Calculations on the (10-10) surface of NbReSi in P-62m (6.0 Å film) with DFT-PBE yield a mean nearest-neighbour distance of 2.531 Å, a film thickness t from the outermost nuclear positions of 4.355 Å and a shortest nearest-neighbor distance of 2.372 Å. With DFT-PBEsol, we obtain for the (11-20) rhombohedral CoNiSi4 surface in R-3m (7.5 Å thick) a mean nearest-neighbour distance of 2.306 Å, a film thickness t from the outermost nuclear positions of 5.775 Å and a shortest nearest-neighbor distance of 2.279 Å. With DFT-PBE, we obtain for the (001) B27 SiTi surface (10.0 Å thick) a mean nearest-neighbour distance of 2.468 Å, a film thickness t from the outermost nuclear positions of 9.193 Å and a shortest nearest-neighbor distance of 2.381 Å. With DFT-PBEsol, we obtain for the (11-20) surface of Hg3STe2 in P3m1 (8.9 Å film) a mean nearest-neighbour distance of 2.629 Å, a film thickness t from the outermost nuclear positions of 7.577 Å and a shortest nearest-neighbor distance of 2.473 Å. Calculations on the (010) surface of Ti5Nb in Cm (8.5 Å film) with DFT-PBE yield a mean nearest-neighbour distance of 2.741 Å, a film thickness t from the outermost nuclear positions of 7.303 Å and a shortest nearest-neighbor distance of 2.644 Å. With DFT-PBE, we obtain for the (11-20) hexagonal C2InSbTi4 surface in P-6m2 (8.0 Å thick) a mean nearest-neighbour distance of 2.272 Å, a film thickness t from the outermost nuclear positions of 7.595 Å and a shortest nearest-neighbor distance of 2.001 Å. Calculations on the (100) tetragonal NbO4Ti surface in I-4m2 (5.9 Å thick) with DFT-PBE yield a mean nearest-neighbour distance of 1.910 Å, a film thickness t from the outermost nuclear positions of 4.835 Å and a shortest nearest-neighbor distance of 1.809 Å. With DFT-PBEsol, we obtain for the (010) surface of GaNbO4 in Cmmm (10.0 Å film) a mean nearest-neighbour distance of 1.949 Å, a film thickness t from the outermost nuclear positions of 9.164 Å and a shortest nearest-neighbor distance of 1.907 Å. Calculations on the (100) tetragonal BaO4RuSr surface in I4mm (9.7 Å thick) with DFT-PBEsol yield a mean nearest-neighbour distance of 2.150 Å, a film thickness t from the outermost nuclear positions of 8.063 Å and a shortest nearest-neighbor distance of 1.887 Å. With DFT-PBE, we obtain for the (100) beta-Ga2O3 surface (6.1 Å thick) a mean nearest-neighbour distance of 1.886 Å, a film thickness t from the outermost nuclear positions of 4.143 Å and a shortest nearest-neighbor distance of 1.870 Å. With DFT-PBEsol, we obtain for the (010) monoclinic AlBN2 surface in Cm (4.0 Å thick) a mean nearest-neighbour distance of 1.524 Å, a film thickness t from the outermost nuclear positions of 2.994 Å and a shortest nearest-neighbor distance of 1.317 Å. Calculations on the (11-20) rhombohedral AsGaInN surface in R3m (3.6 Å thick) with DFT (LDA) yield a mean nearest-neighbour distance of 2.067 Å, a film thickness t from the outermost nuclear positions of 2.956 Å and a shortest nearest-neighbor distance of 1.843 Å.